Q: What does r²SCAN+rVV10 with HSE06 band edges give for a Mo₀.₅W₀.₅Se₂/antimonene van der Waals heterostructure?
A: The conduction-band edge of Mo₀.₅W₀.₅Se₂ above that of antimonene is -0.239 eV.

Task: estimate the r²SCAN+rVV10 with HSE06 band edges result for a Mo₀.₂₅W₀.₇₅Se₂/ZrNI van der Waals heterostructure.
Answer: conduction-band edge of Mo₀.₂₅W₀.₇₅Se₂ above that of ZrNI 0.631 eV

Q: What does r²SCAN+rVV10 with HSE06 band edges give for a LaOI/phosphorene van der Waals heterostructure?
A: The conduction-band edge of LaOI above that of phosphorene is 1.33 eV.

Task: estimate the r²SCAN+rVV10 with HSE06 band edges result for an In2Se3-oct/GaSe van der Waals heterostructure.
Answer: conduction-band edge of In₂Se₃-oct above that of GaSe -1.92 eV

Q: What does r²SCAN+rVV10 with HSE06 band edges give for CaI2 on Bi2Te2S?
A: The conduction-band edge of CaI₂ above that of Bi₂Te₂S is 2.46 eV.

Q: What does r²SCAN+rVV10 with HSE06 band edges give for a SnSe₂/Bi₂Se₃ van der Waals heterostructure?
A: The conduction-band edge of SnSe₂ above that of Bi₂Se₃ is 0.362 eV.

Q: What does r²SCAN+rVV10 with HSE06 band edges give for an YOBr/SnS₂ van der Waals heterostructure?
A: The conduction-band edge of YOBr above that of SnS₂ is 2.79 eV.

Q: What does r²SCAN+rVV10 with HSE06 band edges give for a MgI₂/BiClTe van der Waals heterostructure?
A: The conduction-band edge of MgI₂ above that of BiClTe is 1.91 eV.

Task: estimate the r²SCAN+rVV10 with HSE06 band edges result for GaS on CdI2.
Answer: conduction-band edge of GaS above that of CdI₂ 0.0248 eV

Task: estimate the r²SCAN+rVV10 with HSE06 band edges result for a ZrS₂/PtTeSe van der Waals heterostructure.
Answer: conduction-band edge of ZrS₂ above that of PtTeSe -0.417 eV

Task: estimate the r²SCAN+rVV10 with HSE06 band edges result for an InOCl/SnS van der Waals heterostructure.
Answer: conduction-band edge of InOCl above that of SnS -1.45 eV

Task: estimate the r²SCAN+rVV10 with HSE06 band edges result for PbO on PdS2.
Answer: conduction-band edge of PbO above that of PdS₂ 2.00 eV

Task: estimate the r²SCAN+rVV10 with HSE06 band edges result for a SrFI/ZrSe₂ van der Waals heterostructure.
Answer: conduction-band edge of SrFI above that of ZrSe₂ 3.12 eV

Q: What does r²SCAN+rVV10 with HSE06 band edges give for a Sb₂Te₃/InSe van der Waals heterostructure?
A: The conduction-band edge of Sb₂Te₃ above that of InSe is -0.462 eV.

Q: What does r²SCAN+rVV10 with HSE06 band edges give for a GaGeTe/MgAl₂Se₄ van der Waals heterostructure?
A: The conduction-band edge of GaGeTe above that of MgAl₂Se₄ is -0.469 eV.

Q: What does r²SCAN+rVV10 with HSE06 band edges give for WSi2N4 on PbBi2Te4?
A: The conduction-band edge of WSi₂N₄ above that of PbBi₂Te₄ is 1.98 eV.